DFT results

Formula & Symmetry & Case & Functional & Remark & Result \\
\hline
Ba$_2$Cu$_4$Ge$_3$Sn & C222, #21 & Sb on the Ge site (4-fold site), 1 out of 9 & PET-OMAD-S (machine-learned potential) & - & substitutional energy -0.37 eV \\
AgPdSc$_2$ & Fm-3m, #225 & (110)-oriented surface, film 4.7 angstroms in thickness & r²SCAN & - & surface energy σ 1.18 J m-2 \\
Au$_2$Pt & P-3m1, #164 & - & PBEsol & - & electronic density of states near the Fermi level (within about 0.2 eV) 0.410 states/eV per atom; mean Fermi velocity ⟨v$_F$⟩ 8.211 10⁵ m/s \\
Ga$_4$MnO$_8$Zn & F-43m, #216 & - & r2SCAN0 & - & maximum local spin moment 4.558 Bohr magnetons \\
Au$_5$In$_6$Sb$_4$ & P1, #1 & neutral Au monovacancy (site 5 of 5), supercell of 30 atoms & r2SCAN+D4 & - & electronic density of states near the Fermi level (within about 0.4 eV) 0.373 states/eV per atom \\
MoRu$_3$V$_2$ & P4/mmm, #123 & (101)-oriented surface, film 11.1 angstroms in thickness & HSE06 & - & total magnetic moment per atom 0.14 Bohr magnetons per atom \\
YCu7O12 & Im-3 & neutral O interstitial, 40-atom cell, from the pure elements & PBEsol & - & energy of formation 2.24 eV \\
CoNi$_3$Ti$_4$ & Amm2, #38 & - & r2SCAN+rVV10 & doubtful: the cell and its end members may not have kept one structure & mixing energy relative to TiCo and TiNi in the Cmcm structure 12.96 meV atom⁻¹ \\